1. orthorhombic FeCo5 intermetallic (Cmmm, #65), (010) face, 15.8 Å thick: r2SCAN magnetic moment per atom 2.0 μ_B/atom
2. hexagonal iron arsenide Fe3As (P63/mmc, #194), (0001) face, 8.4 Å thick: HSE03 magnetic moment per atom 2.3 μ_B/atom